Calculated properties

* ordered Ga₀.₈₇₅Al₀.₁₂₅As (F-43m), Pt atom occupying a Ga lattice site, an ordered alloy, on the 4a site with 4 As neighbours at a mean 2.46 Å: DFT-r2SCAN r_min(Pt–As), charge state q = 0 2.42 Å, displacement of Pt from the lattice site in charge state 0 0.08 Å, r_min(Pt–As), charge state q = -1 2.43 Å, displacement of Pt from the lattice site in charge state -1 0.09 Å, r_min(Pt–As), charge state q = -2 2.41 Å, displacement of Pt from the lattice site in charge state -2 0.09 Å